Simulation summary

Within GAM, cubic zirconia [No. 225] is found to have a frequency of the lowest Γ-point optical mode (negative values denote imaginary frequencies) of 161.5 cm^-1.

Within PBEsol, Y3Bi5O4 [C2] is found to have a volume of 23.3 Å³/atom.

Within r2SCAN+D3(BJ), Li2LaAlO4 [I-42m] (+0.8% biaxial strain in the (110) plane) is found to have a volume of 11.2 Å³/atom.

trigonal Li₂S₃SeTa₂ [No. 156] (+1.5% uniaxial strain along [1-100]) was studied in PBEsol (remark: without LO-TO splitting), where its top zone-centre optical mode equals 449 cm^-1.

Within r2SCAN, tetragonal Pt₅RhY₂Zr₄ [No. 139] (remark: doubtful: the cell and its end members may not have kept one structure) is found to have a ΔH_mix relative to YZr₂Rh₃ (P4/mmm) and YZr₂Pt₃ (P4/mmm) of -9.145 meV atom⁻¹.

Within PBEsol, orthorhombic B₄MnZr₂ [No. 71] is found to have a magnetization M of 0.23 μ_B/atom.

Within PBEsol, orthorhombic BaMg [No. 51] is found to have a unit-cell edge length a of 6.058 Å, a b-axis lattice constant of 4.284 Å, a c lattice constant of 6.058 Å, a theoretical density of 3.414 g cm⁻³, an average nearest-neighbor distance of 3.709 Å and a mean bond length at the Ba site for 8-fold coordination of 3.710 Å.

Within HSE06, tetragonal BaSSe₂ [No. 113] (-3% uniaxial strain along [100]) is found to have a c lattice constant of 4.379 Å, a theoretical density of 4.869 g cm⁻³, an average nearest-neighbor distance of 2.494 Å, a minimum first-shell distance around S of 2.227 Å, a longest S–neighbour distance in the first coordination sphere of 2.227 Å and a mean transverse strain ε_trans of 1.150 %.

Within HISS, Pb2SnSSe2 [P-3m1] (remark: doubtful) is found to have a hole effective mass (harmonic mean over directions) of 0.104 m_0.

trigonal BaCe₂Se₃ [No. 164] was studied in optB86b-vdW, where its volume equals 28.7 Å³/atom.

Within sX-LDA, tetragonal ordered Sn₀.₅Ge₀.₅S₂ [No. 82] (+1.5% biaxial strain in the (100) plane) is found to have a calculated bandgap energy of 2.76 eV.

In2Al2N3As [Pmm2] was studied in LDA, where its volume equals 15.1 Å³/atom.

Within LDA, trigonal AlMn₂Pd₉ [No. 164] (remark: doubtful: it includes the strain energy of another functional's geometry) is found to have a ΔH_mix relative to MnPd₃ (Pm3̄m) and AlPd₃ (Pm3̄m) of -4.796 meV atom⁻¹.

In the lab, Y2C (R-3m) shows a band gap of 0 eV (metallic, no gap). Within WC, Y2C electride [R-3m] is found to have a calculated bandgap energy of 0.00 eV.

Within PBEsol, tetragonal GeHf₂SiTa₂ [No. 99] is found to have a volume of 17.3 Å³/atom.

Within PET-MAD-S 1.6 (machine-learned potential), trigonal K₄O₆SSe [No. 156] (-3% biaxial strain in the (0001) plane, other dimensions held) is found to have an energy relative to the unstrained structure of 9.256 meV atom⁻¹ and an avg. in-plane stress (+ = tension) of -2.892 GPa.